Simulation summary

Compound	Space group	expt.	Functional	Remark	Result
CsK$_{2}$Au$_{3}$Bi$_{2}$	R$\bar{3}$m	-	SevenNet-l3i5 (machine-learned potential)	-	shear modulus (Hill average) 4.35 GPa; Young's modulus (Hill average) 11.62 GPa; elastic constant C11 15.31 GPa; elastic constant C12 8.26 GPa; elastic constant C13 10.20 GPa; elastic constant C33 18.19 GPa
hcp Na	-	Na (bcc, Im-3m): shear modulus = 2.53 GPa (298 K), Young's modulus = 6.8 GPa	PET-OMAD-S (machine-learned potential)	-	shear modulus (Hill average) 2.74 GPa; Young's modulus (Hill average) 7.39 GPa; elastic constant C11 11.84 GPa; elastic constant C12 8.22 GPa; elastic constant C13 4.11 GPa; elastic constant C33 15.82 GPa
Au$_{2}$SiS$_{3}$	Cc	-	PET-MAD-S 1.6 (machine-learned potential)	-	shear modulus (Hill average) 14.48 GPa; Young's modulus (Hill average) 34.82 GPa; Poisson's ratio (Hill average) 0.202; longitudinal speed of sound in a polycrystal 2.439 km/s; transverse speed of sound in a polycrystal 1.490 km/s; elastic Debye temperature 174.8 K
Sc$_{2}$NiAl	Pmm2	-	PET-OMat-S (machine-learned potential)	-	shear modulus (Hill average) 32.30 GPa; Young's modulus (Hill average) 85.02 GPa; Poisson's ratio (Hill average) 0.316; longitudinal speed of sound in a polycrystal 5.420 km/s; transverse speed of sound in a polycrystal 2.810 km/s; elastic Debye temperature 358.5 K
MgAl$_{2}$Se$_{4}$	I$\bar{4}$2m	-	PBEsol	-	shear modulus (Hill average) 17.96 GPa; Young's modulus (Hill average) 46.65 GPa; elastic constant C11 59.30 GPa; elastic constant C12 46.04 GPa; elastic constant C13 24.76 GPa
Co$_{2}$RhNi$_{3}$Sc$_{6}$	Immm	-	SevenNet-l3i5 (machine-learned potential)	-	shear modulus (Hill average) 34.64 GPa; Young's modulus (Hill average) 94.95 GPa; Poisson's ratio (Hill average) 0.370; longitudinal speed of sound in a polycrystal 5.373 km/s; transverse speed of sound in a polycrystal 2.437 km/s; elastic Debye temperature 325.9 K
HfZrZn	P6$_{3}$/mmc	-	PET-OMat-S (machine-learned potential)	-	shear modulus (Hill average) 41.07 GPa; Young's modulus (Hill average) 107.6 GPa; elastic constant C11 154.8 GPa; elastic constant C12 92.80 GPa; elastic constant C13 54.18 GPa; elastic constant C33 145.5 GPa
ordered Ti$_{2}$Ge$_{0.5}$Si$_{0.5}$C	P$\bar{6}$m2	-	PET-OMat-S (machine-learned potential)	-	shear modulus (Hill average) 111.9 GPa; Young's modulus (Hill average) 272.4 GPa; elastic constant C11 288.2 GPa; elastic constant C12 95.70 GPa; elastic constant C13 86.72 GPa; elastic constant C33 333.5 GPa
GaScAl3N5	P1	-	PBEsol	-	shear modulus (Hill average) 84.93 GPa; Young's modulus (Hill average) 220.9 GPa; highest zone-centre vibration of the computed cell 689.2 cm⁻¹; energy of mixing from GaAl4N5 and GaSc4N5 in the I-4 structure 33.53 meV/atom; Poisson's ratio (Hill average) 0.300; longitudinal speed of sound in a polycrystal 8.751 km/s
Ca3Fe2CuO6	C2/m	-	PET-OMat-S (machine-learned potential)	-	shear modulus (Hill average) 50.48 GPa; Young's modulus (Hill average) 128.8 GPa; highest zone-centre vibration of the computed cell 569.9 cm⁻¹; energy of mixing from CaCuO2 and CaFeO2 in the P4/mmm structure 5.012 meV/atom; Poisson's ratio (Hill average) 0.276; longitudinal speed of sound in a polycrystal 6.127 km/s
Nb$_{3}$Mo$_{3}$RuIr	Pmm2	-	PET-OMat-S (machine-learned potential)	-	shear modulus (Hill average) 104.4 GPa; Young's modulus (Hill average) 272.6 GPa; Poisson's ratio (Hill average) 0.305; longitudinal speed of sound in a polycrystal 5.842 km/s; transverse speed of sound in a polycrystal 3.095 km/s; elastic Debye temperature 405.6 K
RbLiI2O6	Pm	-	SevenNet-l3i5 (machine-learned potential)	-	shear modulus (Hill average) 7.22 GPa; Young's modulus (Hill average) 17.35 GPa; Poisson's ratio (Hill average) 0.203; longitudinal speed of sound in a polycrystal 2.331 km/s; transverse speed of sound in a polycrystal 1.423 km/s; elastic Debye temperature 170.7 K
Ti2TaGe2Si4	C222	-	MACE-MPA-0 (machine-learned potential)	-	shear modulus (Hill average) 119.2 GPa; Young's modulus (Hill average) 291.7 GPa; Poisson's ratio (Hill average) 0.224; longitudinal speed of sound in a polycrystal 7.071 km/s; transverse speed of sound in a polycrystal 4.218 km/s; elastic Debye temperature 567.2 K
MgZn$_{5}$S$_{4}$Se$_{2}$	P3m1	-	MACE-MPA-0 (machine-learned potential)	-	shear modulus (Hill average) 26.65 GPa; Young's modulus (Hill average) 69.76 GPa; elastic constant C11 97.82 GPa; elastic constant C12 46.52 GPa; elastic constant C13 35.41 GPa; elastic constant C33 117.7 GPa
BaB2SiTe6	P1	-	PET-MAD-S 1.6 (machine-learned potential)	-	shear modulus (Hill average) 16.39 GPa; Young's modulus (Hill average) 41.43 GPa; Poisson's ratio (Hill average) 0.264; longitudinal speed of sound in a polycrystal 3.075 km/s; transverse speed of sound in a polycrystal 1.741 km/s; elastic Debye temperature 187.1 K
NbWIr6	P-6m2	-	PET-OMat-S (machine-learned potential)	-	shear modulus (Hill average) 182.5 GPa; Young's modulus (Hill average) 458.4 GPa; elastic constant C11 567.4 GPa; elastic constant C12 182.6 GPa; elastic constant C13 166.7 GPa; elastic constant C33 652.3 GPa
ordered In$_{0.6}$Ga$_{0.4}$P$_{0.4}$As$_{0.6}$	R3m	-	PBEsol	-	shear modulus (Hill average) 32.43 GPa; Young's modulus (Hill average) 83.13 GPa; elastic constant C11 110.2 GPa; elastic constant C12 41.80 GPa; elastic constant C13 35.48 GPa; elastic constant C33 126.2 GPa
Rb$_{2}$SbF$_{5}$	Cmcm	-	PET-MAD-S 1.6 (machine-learned potential)	-	shear modulus (Hill average) 12.27 GPa; Young's modulus (Hill average) 31.64 GPa; Poisson's ratio (Hill average) 0.289; longitudinal speed of sound in a polycrystal 3.093 km/s; transverse speed of sound in a polycrystal 1.684 km/s; elastic Debye temperature 211.1 K
Ti$_{2}$Nb$_{2}$C$_{3}$N	Cmmm	-	PET-MAD-S 1.6 (machine-learned potential)	-	shear modulus (Hill average) 164.5 GPa; Young's modulus (Hill average) 403.2 GPa; Poisson's ratio (Hill average) 0.225; longitudinal speed of sound in a polycrystal 8.489 km/s; transverse speed of sound in a polycrystal 5.055 km/s; elastic Debye temperature 756.3 K
Ca$_{2}$ZnAl$_{6}$	C2/m	-	PET-MAD-S 1.6 (machine-learned potential)	-	shear modulus (Hill average) 29.87 GPa; Young's modulus (Hill average) 76.48 GPa; Poisson's ratio (Hill average) 0.280; longitudinal speed of sound in a polycrystal 5.870 km/s; transverse speed of sound in a polycrystal 3.243 km/s; elastic Debye temperature 396.5 K
ordered Cd$_{0.5}$Mg$_{0.5}$S$_{0.5}$Se$_{0.5}$	Cm	-	PET-OMat-S (machine-learned potential)	-	shear modulus (Hill average) 16.47 GPa; Young's modulus (Hill average) 44.39 GPa; Poisson's ratio (Hill average) 0.347; longitudinal speed of sound in a polycrystal 4.252 km/s; transverse speed of sound in a polycrystal 2.056 km/s; elastic Debye temperature 231.1 K
Tl$_{4}$GeBi$_{2}$S	I$\bar{4}$2m	-	SevenNet-l3i5 (machine-learned potential)	-	shear modulus (Hill average) 4.40 GPa; Young's modulus (Hill average) 12.69 GPa; elastic constant C11 40.25 GPa; elastic constant C12 31.54 GPa; elastic constant C13 37.84 GPa; elastic constant C33 49.51 GPa
MoNi$_{3}$	P6$_{3}$/mmc	-	SevenNet-0 (machine-learned potential)	-	shear modulus (Hill average) 59.33 GPa; Young's modulus (Hill average) 162.7 GPa; elastic constant C11 298.7 GPa; elastic constant C12 186.9 GPa; elastic constant C13 146.6 GPa; elastic constant C33 335.6 GPa
MnAs$_{4}$	P$\bar{1}$	-	SevenNet-l3i5 (machine-learned potential)	doubtful	shear modulus (Hill average) 29.89 GPa; Young's modulus (Hill average) 79.89 GPa; highest zone-centre vibration of the computed cell 278.3 cm⁻¹; Poisson's ratio (Hill average) 0.337; longitudinal speed of sound in a polycrystal 4.487 km/s; transverse speed of sound in a polycrystal 2.227 km/s
Nb3W5	C2	-	SevenNet-l3i5 (machine-learned potential)	-	shear modulus (Hill average) 61.03 GPa; Young's modulus (Hill average) 169.5 GPa; Poisson's ratio (Hill average) 0.388; longitudinal speed of sound in a polycrystal 4.749 km/s; transverse speed of sound in a polycrystal 2.029 km/s; elastic Debye temperature 266.7 K
K$_{2}$TlGaSe$_{6}$	Cm	-	PBEsol	-	shear modulus (Hill average) 9.89 GPa; Young's modulus (Hill average) 25.42 GPa; highest zone-centre vibration of the computed cell 196.5 cm⁻¹; Poisson's ratio (Hill average) 0.285; longitudinal speed of sound in a polycrystal 2.593 km/s; transverse speed of sound in a polycrystal 1.421 km/s
KScIn$_{2}$Br$_{6}$	R3	-	PET-OMat-S (machine-learned potential)	-	shear modulus (Hill average) 3.11 GPa; Young's modulus (Hill average) 8.58 GPa; elastic constant C11 18.49 GPa; elastic constant C12 13.91 GPa; elastic constant C13 8.96 GPa; elastic constant C33 11.82 GPa
Cu2GeCl6	R-3	-	PET-OMat-S+D3(BJ) (machine-learned potential)	-	shear modulus (Hill average) 14.19 GPa; Young's modulus (Hill average) 34.58 GPa; elastic constant C11 54.60 GPa; elastic constant C12 21.23 GPa; elastic constant C13 2.09 GPa; elastic constant C33 35.11 GPa
In$_{4}$PBiSb$_{2}$	Amm2	-	PET-MAD-S 1.6 (machine-learned potential)	-	shear modulus (Hill average) 20.08 GPa; Young's modulus (Hill average) 52.29 GPa; Poisson's ratio (Hill average) 0.302; longitudinal speed of sound in a polycrystal 3.469 km/s; transverse speed of sound in a polycrystal 1.848 km/s; elastic Debye temperature 191.1 K
Hf$_{2}$ZrVN$_{4}$	Pmmm	-	SevenNet-l3i5 (machine-learned potential)	-	shear modulus (Hill average) 103.4 GPa; Young's modulus (Hill average) 272.6 GPa; Poisson's ratio (Hill average) 0.318; longitudinal speed of sound in a polycrystal 6.140 km/s; transverse speed of sound in a polycrystal 3.169 km/s; elastic Debye temperature 472.2 K
ordered Cs$_{1.5}$Rb$_{0.5}$LiP	Pm	-	PET-MAD-S 1.6 (machine-learned potential)	-	shear modulus (Hill average) 6.37 GPa; Young's modulus (Hill average) 16.95 GPa; Poisson's ratio (Hill average) 0.331; longitudinal speed of sound in a polycrystal 2.726 km/s; transverse speed of sound in a polycrystal 1.369 km/s; elastic Debye temperature 140.8 K
CaMg$_{7}$	P$\bar{6}$m2	-	PET-OMAD-S (machine-learned potential)	-	shear modulus (Hill average) 14.14 GPa; Young's modulus (Hill average) 36.87 GPa; highest zone-centre vibration of the computed cell 241.8 cm⁻¹; energy of mixing from Mg and Ca in the P63/mmc structure 4.308 meV/atom; Poisson's ratio (Hill average) 0.304; longitudinal speed of sound in a polycrystal 5.300 km/s